DFT results

crystal & symmetry & system & method & remark & result & expt. \\
\hline
CoNi$_{4}$Pd & Cmmm, orthorhombic & +2.25% equibiaxial strain in (001) & HSE06 & doubtful: it relaxed to a cell whose proportions differ from the given one's by over 8% & volume 12.5 Å³ per atom & - \\
AgAlMnTe$_{3}$ & P1, triclinic & - & optB86b-vdW & - & calculated band gap 0.82 eV & - \\
Ti2Cu3 & C2/m & on the lattice of Ti2Pd3 & PBEsol & doubtful & resistivity at 300 K 117.8 μΩ cm & unstrained Ti2Cu3 (amorphous): resistivity = 190 μΩ cm (metallic glass, approximate value) \\
cubic boron phosphide & - & uniaxial [110] strain of -1% & WC & - & energy relative to the unstrained cell 1.576 meV/atom; uniaxial stress, positive in tension -3.939 GPa & - \\
SrZn2O3 & Immm & -1.5% biaxial strain in the (001) plane & MS1 & - & energy relative to the unstrained cell 3.035 meV/atom; mean in-plane stress, positive in tension -2.713 GPa & - \\
K2SeS & P63mc & - & r2SCAN & without LO-TO splitting & top optical phonon 358 cm⁻¹ & - \\
Cd$_{3}$S$_{6}$SeZn$_{4}$ & R3m, rhombohedral & - & r2SCAN & - & hole mass (harmonic mean over directions) 0.457 m_e & - \\
CoIrNbRu & Pmmm, orthorhombic & - & HSE06 & - & density of states within about 0.2 eV of the Fermi level 0.465 states/eV per atom; mean Fermi velocity 5.935 10⁵ m/s; shear modulus (Hill average) 177.8 GPa; Young's modulus (Hill average) 446.7 GPa; Poisson's ratio (Hill average) 0.256; longitudinal speed of sound in a polycrystal 6.304 km/s & - \\
BiMg$_{2}$N & R-3m, rhombohedral & - & LDA & without LO-TO splitting & top optical phonon 466 cm⁻¹ & - \\
PSr$_{2}$ & R-3m, rhombohedral & - & r2SCAN+rVV10 & - & volume 42.1 Å³ per atom & - \\
MoTaTiW & F-43m, cubic & - & PET-OMAD-S (machine-learned potential) & - & shear modulus (Hill average) 38.21 GPa; Young's modulus (Hill average) 107.6 GPa; elastic constant C11 259.0 GPa; elastic constant C12 163.9 GPa; elastic constant C44 33.00 GPa; Poisson's ratio (Hill average) 0.408 & - \\
Ag$_{2}$CoPd$_{3}$ & P4/mmm, tetragonal & - & PET-OMat-S (machine-learned potential) & - & highest zone-centre vibration of the computed cell 220.8 cm⁻¹ & - \\
CaCu$_{3}$Si & I4mm, tetragonal & - & HSE06 & - & calculated band gap 0.00 eV & - \\
GaInPSb & Pmm2, orthorhombic & - & PET-OMAD-S (machine-learned potential) & without LO-TO splitting & top optical phonon 309 cm⁻¹ & - \\
PtTiGeSi & Pmn21 & - & PBEsol & - & lowest optical phonon at the zone centre (negative if imaginary) 85.04 cm⁻¹; electron-phonon coupling constant λ 0.281; electrons' mean free path at 300 K 5.369 nm & - \\
C$_{2}$Co$_{4}$CuFeSc$_{2}$ & I4/mmm, tetragonal & at p = 8 GPa & r2SCAN & - & change in volume -3.394 % & - \\